crystal  symmetry  functional  result
Na2Pd3O4  Immm, #71  r2SCAN, averaged at 300 K  mean hole mass 0.84 mₑ
SrCaPb2S4  P4/nmm, #129  r2SCAN, averaged at 300 K  mean hole mass 0.30 mₑ
ordered SnSe0.5S0.5  Pmc21, #26  a calculation of effective masses (r2SCAN on HSE06+D3's structure, without spin-orbit coupling)  mean hole mass 0.37 mₑ; density-of-states mass of the electrons 0.51 mₑ; electron mass in the lightest direction 0.14 mₑ; electron mass in the heaviest direction 0.58 mₑ; electrons' distance to the next band at their edge 0.93 eV; density-of-states mass of the holes 0.67 mₑ
Ga2Al2SbAs3  Fmm2, #42  r2SCAN+rVV10, averaged at 300 K  mean hole mass 0.41 mₑ
Zn2SnO4  Pbam, #55  r2SCAN, averaged at 300 K  mean hole mass 4.137 mₑ
Bi2Al4O9  Pbam  r2SCAN, averaged at 300 K  mean hole mass 1.93 mₑ
CsSn2I4Cl  I4/mcm, #140  r2SCAN, averaged at 300 K  mean hole mass 1.95 mₑ
Sr2ZnTeO6  C2/m, #12  a calculation of effective masses (r2SCAN on HSE06's structure, without spin-orbit coupling)  mean hole mass 1.95 mₑ; density-of-states mass of the electrons 0.37 mₑ; electron mass in the lightest direction 0.34 mₑ; electron mass in the heaviest direction 0.40 mₑ; electrons' distance to the next band at their edge 3.94 eV; density-of-states mass of the holes 5.59 mₑ
LiBeAs  P4/nmm, #129  a calculation of effective masses (r2SCAN on HSE06's structure, without spin-orbit coupling)  mean hole mass 0.32 mₑ; density-of-states mass of the electrons 0.50 mₑ; electron mass in the lightest direction 0.23 mₑ; electron mass in the heaviest direction 2.51 mₑ; electrons' distance to the next band at their edge 1.29 eV; density-of-states mass of the holes 1.82 mₑ
CdCN2  R-3m, #166  a calculation of effective masses (r2SCAN on HSE06's structure, without spin-orbit coupling)  mean hole mass 0.85 mₑ; density-of-states mass of the electrons 0.70 mₑ; electron mass in the lightest direction 0.67 mₑ; electron mass in the heaviest direction 0.76 mₑ; electrons' distance to the next band at their edge 4.06 eV; density-of-states mass of the holes 5.07 mₑ
Rb2ZrO3  Cmcm, #63  r2SCAN+rVV10, averaged at 300 K  mean hole mass 2.21 mₑ
InTeCl  Pnnm, #58  a calculation of effective masses (r2SCAN on HSE06+D3's structure, without spin-orbit coupling)  mean hole mass 0.97 mₑ; density-of-states mass of the electrons 0.26 mₑ; electron mass in the lightest direction 0.18 mₑ; electron mass in the heaviest direction 0.38 mₑ; electrons' distance to the next band at their edge 0.49 eV; density-of-states mass of the holes 1.87 mₑ